Simulation summary

one Mg atom on free-standing monolayer InSe with one Se vacancy in the upper face, where it lands from above, in a periodic sheet of 63 atoms
functional: HSE06+rVV10 on r2SCAN+rVV10 geometries
highest occupied eigenvalue aligned to the electrostatic vacuum potential on the atom's side: -5.40 eV
LUMO energy referenced to vacuum at the atom-bearing face: -3.89 eV

Ni2Al3 (P-3m1), Cu on Al's site, the 2d Al site
functional: r2SCAN + defect scattering theory
remark: not checked against measurements
direction-averaged residual resistivity per atomic percent in the dilute limit: 5.64 μΩ cm per at.%
dρ_0,a/dc (c → 0): 4.13 μΩ cm per at.%
out-of-plane (c-axis) residual resistivity per at.%, dilute limit: 8.68 μΩ cm per at.%

β-Si3N4 (P63/m), C on N's site next to P on Si's site, charge 0, C1 symmetry, local vibrational mode: the highest of 2
functional: HSE06 at r2SCAN's lattice
remark: may lie within the host's longitudinal optical band
harmonic wavenumber: 1169 cm⁻¹

1,4-di-tert-butyl-1,4-diazabutadiene adsorbed on hydroxylated α-Al2O3(0001), with 15.3 bridging OH per nm², coverage 0.73 per nm², intact
functional: r2SCAN+rVV10
smallest H-acceptor separation among surface-donated O-H···N hydrogen bonds: 2.39 Å
largest adsorption-induced change in C-N bond length: 0.011 Å

the gas-phase dissociative ionization e⁻ + EtCOMe → CH3CHC(O)CH3 + H⁺ + 2 e⁻, parent molecule: 2-butanone
functional: B2GP-PLYP-D3(BJ)//ωB97X-D3(BJ)
remark: this method's mean absolute error is over its lab check's limit
0 K thermochemical threshold energy: 17.36 eV

gaseous B(NMe3), name: (trimethylamine)boron
functional: ωB97M-V//ωB97X-D3(BJ)
energy of the optimised cation relative to the vertically ionised molecule: -0.21 eV

single H substituting for one O in amorphous In–Zn oxide of composition In:Zn = 1:1, 3-site average, 1 In + 2 Zn coordination, EF = EC, ½O2 and ½H2 references
functional: DFT-HSE06
remark: a learned potential made the glass; not checked against measurements; some of its traps are shallow in r2SCAN, and may ionise in a larger cell
formation energy in charge state -1: 4.19 eV

amorphous InGaZnO4, O atom (bonded to 2 Ga and 1 Zn; 2.53 Å from the defect) at an O vacancy (charge +2; the missing O was bonded to 2 Ga and 1 Zn; nearest metals Zn at 1.8 Å, Ga at 2.2 Å, Ga at 2.3 Å, Zn at 2.9 Å and Zn at 3.4 Å)
functional: DFT-r2SCAN
remark: such values missed their lab check; a learned potential made the glass
¹⁷O C_Q: 4.47 MHz
quadrupolar asymmetry parameter ηQ: 0.65

surface reaction Mo(OH)F4(ads) + H(ads) → MoF4(ads) + H2O(ads) on Mo(110)
functional: harmonic transition-state theory on RPBE//rev-vdW-DF2
remark: a lower path, on which other bonds change too, may exist; a lower minimum than the products' lies just after the saddle
log10 of the backward rate constant in site⁻¹ s⁻¹ at 300 °C and unit coverages: 3.2

H-terminated Si(111) with one H per top-layer Si atom, etch step (*Si)SiCl3 + Cl2(g) → *SiCl + SiCl4(g) (Cl2 breaking the last Si-Si back bond), A = 1.15 nm² per surface cell
functional: HSE06-D3(BJ)//r2SCAN+rVV10 with a CCSD(T) cluster correction
remark: not checked against measurements
energy of adsorption before the reaction step (negative if bound): -0.27 eV
reaction energy ΔE = E(separated products) − E(separated reactants): -3.15 eV
reaction energy from the separated reactants to the adsorbed products, before desorption: -3.39 eV
reaction energy of the product desorption step: 0.24 eV

amorphous-phase In2O3, In atom (bonded to 6 O; 3.23 Å from the defect) at interstitial H (charge -1; as a hydroxyl; nearest metals In at 2.4 Å, In at 2.5 Å, In at 2.6 Å, In at 2.8 Å and In at 3.1 Å)
functional: DFT-r2SCAN
remark: such values missed their lab check, which had only other elements; a learned potential made the glass; the structure isn't a minimum in HSE06; metals trap two of the electrons, and in HSE06 such forms are almost never as stable as charge +1; includes a lasting rearrangement of the glass
C_Q(¹¹⁵In): -246 MHz
quadrupolar asymmetry parameter ηQ: 0.42

pair of neutral Na and Ta atoms in vacuum, energies in the center-of-mass system, collision at zero impact parameter, lowest state found
functional: scalar-relativistic LDA
remark: not checked against measurements
minimum internuclear distance at a collision energy of 300 eV: 0.734 Å
minimum internuclear distance at a collision energy of 1000 eV: 0.523 Å
minimum internuclear distance at a collision energy of 3000 eV: 0.360 Å

the reaction CH3NC(CH3)(O)NCH3* → Me-amd* + O* on Ru(10-15), Me-amd: N,N'-dimethylacetamidinate
functional: RPBE//rev-vdW-DF2
activation energy (Ea) relative to the adsorbed reactant state: 0.41 eV

bare TiN(100), reaction Mo(PhEt)2 → Mo(PhEt)* + PhEt* (Mo(PhEt)2 = bis(ethylbenzene)molybdenum) at a full inhibitor layer of bis(dimethylamino)dimethylsilane (bound by SiMe2(NMe2)2 → SiC4H12N* + C2H6N*; 1.1 per nm²), 1.78 nm² cell, gas at 10 Pa
functional: transition-state theory on optB88-vdW//r2SCAN+rVV10
remark: not checked against measurements; a structure isn't fully relaxed; from a constrained structure, not a true saddle; the final products' energy is unknown; with estimated vibrations
common logarithm of the net per-site reaction rate in s⁻¹ at 150 °C, competition from other reactions ignored: -43.9
common logarithm of the net per-site reaction rate in s⁻¹ at 250 °C, competition from other reactions ignored: -35.9
common logarithm of the net per-site reaction rate in s⁻¹ at 350 °C, competition from other reactions ignored: -30.4

a-In–Ga–Zn–O with cation ratio In:Ga:Zn = 3:1:2, H atom (neighbours Zn at 1.91 Å (which has 3 O), In at 1.94 Å (5 O); nearest O at 2.63 and 2.66 Å) at an O vacancy holding one H (charge +1; as H on metal; the missing O was bonded to 3 In and 1 Zn; nearest metals Zn at 2.0 Å, In at 2.2 Å, In at 2.5 Å, In at 2.5 Å and In at 3.6 Å)
functional: LAK on r2SCAN geometries
remark: such values missed their lab check, which had only other elements; a learned potential made the glass
²H quadrupole coupling constant C_Q: 0.042 MHz
quadrupolar asymmetry parameter ηQ: 0.12

GaAs, substitutional titanium impurity at the gallium site (Ti_Ga), net magnetization 0 μB (q = +1), 1 μB (q = 0)
functional: HSE06 + one-dimensional multiphonon theory
remark: other routes probably dominate; such values missed their lab check badly, and real capture can be far faster
direct multiphonon hole capture cross-section at 300 K, charge state 0: 1e-19 cm²
direct multiphonon hole capture cross-section at 150 K, charge state 0: 7.1e-20 cm²
direct multiphonon hole capture cross-section at 450 K, charge state 0: 1.2e-19 cm²
direct multiphonon rate coefficient for hole capture at T = 300 K into the defect with initial charge q = 0: 1.6e-12 cm³/s
thermal activation energy of σp near 300 K, hole capture by the defect in charge state 0: 0.01 eV